Calculated properties

r2SCAN+rVV10 gives calcium thiocyanate (Ca(SCN)2) (Immm) a mass density of 2.01 g/cm^3, a decomposition energy (negative if stable) of 253 meV per atom and a cohesive energy (E_coh) of 5.24 eV atom⁻¹.
r²SCAN gives In2N4W (Fd-3m) a mass density of 8.68 g/cm^3, a decomposition energy (negative if stable) of 94 meV per atom and a cohesive energy (E_coh) of 4.73 eV atom⁻¹.
PBEsol predicts that In2Te (P4/nmm) has a mass density of 6.93 g/cm^3 and a total DOS at the Fermi energy of 0.28 per eV per atom. Measurements on In2Te (phase not stated) find a density of 6.47 g/cm³.
r²SCAN gives NiP2 (Pnnm) a mass density of 4.87 g/cm^3, a cohesive energy (E_coh) of 4.24 eV atom⁻¹ and a total DOS at the Fermi energy of 0.187 per eV per atom. Experiment gives NiP2 (phase not stated) a density of 4.7 g/cm³ (synthesised at 65 kbar).
r2SCAN+rVV10 gives yttrium oxybromide (YOBr) (R-3m) a mass density of 4.93 g/cm^3, a decomposition energy (negative if stable) of 20 meV per atom and a cohesive energy (E_coh) of 6.14 eV atom⁻¹.
r²SCAN predicts that CuPS3Zn4 (P3m1) has a mass density of 4.49 g/cm^3, a decomposition energy (negative if stable) of 33 meV per atom and a cohesive energy (E_coh) of 3.14 eV atom⁻¹.
r²SCAN predicts that BaCdTi2O6 (R-3) has a mass density of 5.63 g/cm^3, a decomposition energy (negative if stable) of 68 meV per atom and a cohesive energy (E_coh) of 5.86 eV atom⁻¹.
r²SCAN predicts that tetragonal barium titanate has a mass density of 5.97 g/cm^3, a decomposition energy (negative if stable) of -39 meV per atom and a cohesive energy (E_coh) of 6.46 eV atom⁻¹. In experiments on it, the density is 6 g/cm³ (perovskite, approximate).